Within DFT-r2SCAN, rhombohedral K3MnCrO8 (R3m, #160) is found to have a mean Bader effective charge QB of K of 0.89 e, a mean Bader effective charge QB of Mn of 2.08 e, a mean Bader effective charge QB of Cr of 2.17 e and a mean Bader effective charge QB of O of -0.86 e.
Within DFT-r2SCAN, monoclinic BaPt3Ge2 (C2/m, #12) is found to have a mean Bader effective charge QB of Ba of 1.30 e, a mean Bader effective charge QB of Pt of -0.67 e and a mean Bader effective charge QB of Ge of 0.36 e.
Within DFT-r2SCAN, Ta2Nb3Mo2 (R-3m) is found to have a mean Bader effective charge QB of Ta of 0.21 e, a mean Bader effective charge QB of Nb of 0.32 e and a mean Bader effective charge QB of Mo of -0.69 e.
Within r²SCAN+rVV10, tetragonal LaSnOTe2 (P4/nmm, #129) is found to have a mean Bader effective charge QB of La of 2.01 e, a mean Bader effective charge QB of Sn of 0.73 e, a mean Bader effective charge QB of O of -1.35 e and a mean Bader effective charge QB of Te of -0.70 e.
orthorhombic Ti4AgN2 (Cmcm, #63) was studied in DFT-r2SCAN, where its mean Bader effective charge QB of Ti equals 1.37 e, its mean Bader effective charge QB of Ag equals -1.64 e and its mean Bader effective charge QB of N equals -1.92 e.
Within DFT-r2SCAN, IrPSe (Pbca) is found to have a mean Bader effective charge QB of Ir of 0.02 e, a mean Bader effective charge QB of P of 0.23 e and a mean Bader effective charge QB of Se of -0.26 e.
orthorhombic Hf6Fe5Ni (Immm, #71) was studied in DFT-r2SCAN, where its mean Bader effective charge QB of Hf equals 1.30 e, its mean Bader effective charge QB of Fe equals -1.29 e and its mean Bader effective charge QB of Ni equals -1.33 e.
hexagonal LaAg5 (P6/mmm, #191) was studied in DFT-r2SCAN, where its mean Bader effective charge QB of La equals 1.61 e and its mean Bader effective charge QB of Ag equals -0.32 e.
cubic La4Re6O19 (I23, #197) was studied in DFT-r2SCAN, where its mean Bader effective charge QB of La equals 2.24 e, its mean Bader effective charge QB of Re equals 2.27 e and its mean Bader effective charge QB of O equals -1.19 e.
SrCaZnSbP (Cmc21) was studied in r²SCAN+rVV10, where its mean Bader effective charge QB of Sr equals 1.41 e, its mean Bader effective charge QB of Ca equals 1.45 e, its mean Bader effective charge QB of Zn equals 0.16 e, its mean Bader effective charge QB of Sb equals -1.31 e and its mean Bader effective charge QB of P equals -1.71 e.
monoclinic Na3PaF7 (Cm, #8) was studied in DFT-r2SCAN, where its mean Bader effective charge QB of Na equals 0.91 e, its mean Bader effective charge QB of Pa equals 2.90 e and its mean Bader effective charge QB of F equals -0.81 e.
Within DFT-r2SCAN, orthorhombic La3Rh2Ag2Ge4 (Immm, #71) is found to have a mean Bader effective charge QB of La of 1.55 e, a mean Bader effective charge QB of Rh of -0.68 e, a mean Bader effective charge QB of Ag of -0.68 e and a mean Bader effective charge QB of Ge of -0.48 e.
Within DFT-r2SCAN, tetragonal Mn6AlSi (P4/mmm, #123) is found to have a mean Bader effective charge QB of Mn of -0.01 e, a mean Bader effective charge QB of Al of 0.80 e and a mean Bader effective charge QB of Si of -0.75 e.
Y3Zr3RuBi2 (P-62m) was studied in r²SCAN+rVV10, where its mean Bader effective charge QB of Y equals 1.48 e, its mean Bader effective charge QB of Zr equals 0.81 e, its mean Bader effective charge QB of Ru equals -3.03 e and its mean Bader effective charge QB of Bi equals -1.92 e.
trigonal RbTlUBr6 (P-31c, #163) was studied in r²SCAN+U, where its mean Bader effective charge QB of Rb equals 0.88 e, its mean Bader effective charge QB of Tl equals 0.72 e, its mean Bader effective charge QB of U equals 2.27 e and its mean Bader effective charge QB of Br equals -0.64 e.
Within r²SCAN+rVV10, C16H16BrNO3 (P-1) is found to have a mean Bader effective charge QB of C of 0.24 e, a mean Bader effective charge QB of H of 0.06 e, a mean Bader effective charge QB of O of -1.16 e, a mean Bader effective charge QB of N of -1.30 e and a mean Bader effective charge QB of Br of -0.11 e.
Within DFT-r2SCAN, triclinic Pd13P2 (P-1, #2) is found to have a mean Bader effective charge QB of Pd of -0.06 e and a mean Bader effective charge QB of P of 0.36 e.
tetragonal Nb5Cr4Fe (P4/mmm, #123) was studied in DFT-r2SCAN, where its mean Bader effective charge QB of Nb equals 0.43 e, its mean Bader effective charge QB of Cr equals -0.33 e and its mean Bader effective charge QB of Fe equals -0.82 e.
Mg3Pt3In2 (P63/mcm) was studied in DFT-r2SCAN, where its mean Bader effective charge QB of Mg equals 1.58 e, its mean Bader effective charge QB of Pt equals -1.99 e and its mean Bader effective charge QB of In equals 0.62 e.
Within r²SCAN+rVV10, monoclinic C5H9NO3 (P2_1/c, #14) is found to have a mean Bader effective charge QB of C of 0.68 e, a mean Bader effective charge QB of H of 0.16 e, a mean Bader effective charge QB of O of -1.21 e and a mean Bader effective charge QB of N of -1.26 e.
orthorhombic DyNiGa2 (Cmcm, #63) was studied in DFT-r2SCAN, where its mean Bader effective charge QB of Dy equals 1.51 e, its mean Bader effective charge QB of Ni equals -0.84 e and its mean Bader effective charge QB of Ga equals -0.34 e.
monoclinic La2Pd2Cu3 (C2/m, #12) was studied in DFT-r2SCAN, where its mean Bader effective charge QB of La equals 1.51 e, its mean Bader effective charge QB of Pd equals -0.97 e and its mean Bader effective charge QB of Cu equals -0.36 e.
monoclinic Y2Pt2Al (C2/c, #15) was studied in DFT-r2SCAN, where its mean Bader effective charge QB of Y equals 1.70 e, its mean Bader effective charge QB of Pt equals -2.25 e and its mean Bader effective charge QB of Al equals 1.10 e.
tetragonal Y2FeAlC (P4/mmm, #123) was studied in DFT-r2SCAN, where its mean Bader effective charge QB of Y equals 1.61 e, its mean Bader effective charge QB of Fe equals 0.02 e, its mean Bader effective charge QB of Al equals -1.39 e and its mean Bader effective charge QB of C equals -1.84 e.
orthorhombic La2CoGa (Cmcm, #63) was studied in DFT-r2SCAN, where its mean Bader effective charge QB of La equals 1.05 e, its mean Bader effective charge QB of Co equals -0.97 e and its mean Bader effective charge QB of Ga equals -1.12 e.
Within r²SCAN+U, orthorhombic NaLiFe(PO4)F (Pnma, #62) is found to have a mean Bader effective charge QB of Na of 0.89 e, a mean Bader effective charge QB of Li of 0.91 e, a mean Bader effective charge QB of Fe of 1.54 e, a mean Bader effective charge QB of P of 3.87 e, a mean Bader effective charge QB of O of -1.59 e and a mean Bader effective charge QB of F of -0.86 e.
rhombohedral Ti3Nb3Au2 (R32, #155) was studied in DFT-r2SCAN, where its mean Bader effective charge QB of Ti equals 1.13 e, its mean Bader effective charge QB of Nb equals 0.27 e and its mean Bader effective charge QB of Au equals -2.10 e.
Within r²SCAN+rVV10, BaBeCl4 (P21/m) is found to have a mean Bader effective charge QB of Ba of 1.64 e, a mean Bader effective charge QB of Be of 1.73 e and a mean Bader effective charge QB of Cl of -0.84 e.
Within DFT-r2SCAN, tetragonal Zr6Pb2O (P4/mnc, #128) is found to have a mean Bader effective charge QB of Zr of 0.77 e, a mean Bader effective charge QB of Pb of -1.55 e and a mean Bader effective charge QB of O of -1.52 e.
Sc4Rh2PtAu (R-3m) was studied in DFT-r2SCAN, where its mean Bader effective charge QB of Sc equals 1.62 e, its mean Bader effective charge QB of Rh equals -1.48 e, its mean Bader effective charge QB of Pt equals -1.91 e and its mean Bader effective charge QB of Au equals -1.62 e.
orthorhombic CaLaCuTe2Se (Cmcm, #63) was studied in r²SCAN+rVV10, where its mean Bader effective charge QB of Ca equals 1.51 e, its mean Bader effective charge QB of La equals 1.72 e, its mean Bader effective charge QB of Cu equals 0.18 e, its mean Bader effective charge QB of Te equals -1.10 e and its mean Bader effective charge QB of Se equals -1.22 e.
Within r²SCAN+rVV10, triclinic C11H15N5OS2 (P-1, #2) is found to have a mean Bader effective charge QB of C of 0.37 e, a mean Bader effective charge QB of H of 0.06 e, a mean Bader effective charge QB of O of -1.21 e, a mean Bader effective charge QB of N of -0.88 e and a mean Bader effective charge QB of S of 0.27 e.